First-principles data

DFT-r2SCAN predicts that Cu<sub>2</sub>S (Pn-3m, No. 224) (+1.5% biaxial strain in the (001) plane) has a theoretical density of 4.473 g/cm3, an average nearest-neighbor distance of 2.126 Å, a shortest center-to-vertex distance in the S coordination polyhedron of 2.126 Å, a maximum distance from S to its first-shell neighbors of 2.126 Å and a strain component in the direction normal to (001) of -3.018 %. Measurements on unstrained Cu2S (chalcocite, monoclinic, P21/c) find a density of 5.7 g/cm³.
DFT-PBE predicts that GeSi2O6 (C222) (at 3 GPa) has a maximum distance from Si to its first-shell neighbors of 1.629 Å and a volumetric change of -2.569 %.
r²SCAN+D3(BJ) predicts that ClHNa<sub>2</sub> (R-3m, No. 166) (-0.5% biaxial strain in the (10-10) plane) has a calculated bandgap of 4.51 eV.
DFT-r2SCAN predicts that Mg<sub>2</sub>O<sub>2</sub>SSe (R3m, No. 160) has an electronic density of states near the Fermi level (within about 0.2 eV) of 0.207 states/eV per atom.
DFT-PBEsol gives GaO<sub>4</sub>TlZn (R3m, No. 160) (+0.75% biaxial strain in the (10-10) plane) a c lattice constant of 26.17 Å, a theoretical density of 7.752 g/cm3, an average nearest-neighbor distance of 2.004 Å, a shortest center-to-vertex distance in the Ga coordination polyhedron of 1.944 Å, a maximum distance from Ga to its first-shell neighbors of 1.969 Å and a strain component in the direction normal to (10-10) of -0.878 %.
DFT-PBE gives Cr<sub>6</sub>IrN<sub>2</sub>Ru (P4/mmm, No. 123) (+3% biaxial strain in the (001) plane) a lattice constant a of 3.922 Å, a c lattice constant of 7.494 Å, a theoretical density of 9.121 g/cm3, an average nearest-neighbor distance of 2.076 Å, a shortest center-to-vertex distance in the Ir coordination polyhedron of 2.713 Å and a maximum distance from Ir to its first-shell neighbors of 2.774 Å.
DFT-PBEsol gives BaSrBi (I4/mmm) a lattice constant a of 5.065 Å, a c lattice constant of 18.55 Å, a theoretical density of 6.058 g/cm3, an average nearest-neighbor distance of 3.425 Å, a shortest center-to-vertex distance in the Bi coordination polyhedron of 3.347 Å and a maximum distance from Bi to its first-shell neighbors of 3.666 Å.
MACE-MPA-0 (machine-learned potential) gives CrHfN<sub>3</sub>Zr (P3m1, No. 156) a C44 of 112.5 GPa, a ν<sub>VRH</sub> of 0.291, a longitudinal sound velocity v<sub>l</sub> (polycrystalline) of 6.360 km s⁻¹, an aggregate shear-wave velocity V<sub>S</sub> of 3.451 km s⁻¹ and an elastic Debye temperature θ<sub>D</sub> of 520.4 K.
DFT-PBEsol gives an atomically thin sheet of SSeSn (+2.4% biaxial strain in its plane) an average nearest-neighbor distance of 2.651 Å, a thickness excluding van der Waals radii of 2.999 Å, a shortest center-to-vertex distance in the S coordination polyhedron of 2.622 Å and a maximum distance from S to its first-shell neighbors of 2.622 Å.
PBE+D3(BJ)+SOC gives InGaSb2 (Pmc21) (remark: doubtful: it includes the strain energy of another functional's geometry) a ΔH<sub>f</sub> of -0.06 eV atom⁻¹.
optB88-vdW gives Ge<sub>2</sub>InSbTe<sub>5</sub> (P3m1, No. 156) a calculated lowest direct bandgap of 0.593 eV.
rev-vdW-DF2 predicts that ScBN2 (R-3m) has an electronic density of states near the Fermi level (within about 0.2 eV) of 0.015 states/eV per atom.
DFT-PBEsol predicts that Al<sub>2</sub>Ni<sub>3</sub>Ti (P-3m1, No. 164) has an electronic density of states near the Fermi level (within about 0.2 eV) of 0.389 states/eV per atom.
PET-OMat-S (machine-learned potential) gives Sb<sub>2</sub>Ta<sub>3</sub>V<sub>3</sub> (Pmm2, No. 25) an average volume per atom of 17.1 Å3/atom.
HSE06@PBE gives SeSr (Fm-3m, No. 225) (on the lattice of SrTe) a calculated lowest direct bandgap of 2.921 eV. In the lab, unstrained SeSr (NaCl structure, Fm-3m) shows a smallest direct gap of 4.47 eV (2 K, at X).
revPBE gives NNb (P6<sub>3</sub>mc, No. 186) (remark: doubtful: it includes the strain energy of another functional's geometry) an energy relative to the rock-salt phase of 191.9 meV/atom.